First-principles data

Task: estimate the HSE06+D3 result for InGaAl2Sb4 (space group I-42m, No. 121).
Answer: E_form -0.16 eV atom⁻¹

Task: estimate the r2SCAN+rVV10 result for Al7Cr3Te14 (space group R-3, No. 148).
Answer: E_form -0.47 eV atom⁻¹

Q: What does r2SCAN+rVV10 give for tin(II) sulfate (space group Pnma, No. 62)?
A: The E_form is -1.52 eV atom⁻¹.
Measurements on it find a formation enthalpy of -887 kJ/mol (298.15 K).

Task: estimate the MS2 result for Pd6SiAs (space group Pmc21).
Answer: E_form -0.46 eV atom⁻¹

Task: estimate the r2SCAN result for Hf2Bi2N (space group P-3m1, No. 164).
Answer: E_form -0.82 eV atom⁻¹

Q: What does r2SCAN+U give for Sr(VO)2(AsO4)2 (space group P212121, No. 19)?
A: The E_form is -2.22 eV atom⁻¹.

Task: estimate the r2SCAN+rVV10 result for TlSe2 (space group I-42d, No. 122).
Answer: E_form -0.20 eV atom⁻¹

Task: estimate the r2SCAN+rVV10 result for Ac4Mg3Ir2 (space group P2/m, No. 10).
Answer: E_form -0.36 eV atom⁻¹

Q: What does r2SCAN give for Ta4Pt4C3 (space group P-3m1) (no spin)?
A: The E_form is -0.44 eV atom⁻¹.

Task: estimate the r2SCAN+rVV10 result for CuNbO3 (space group C2/m, No. 12).
Answer: E_form -2.17 eV atom⁻¹

Q: What does r2SCAN+U give for NaSr9V6O25 (space group P3, No. 143)?
A: The E_form is -2.95 eV atom⁻¹.

Q: What does r2SCAN+rVV10 give for Mg4ZnO5 (space group C2/c)?
A: The E_form is -2.74 eV atom⁻¹.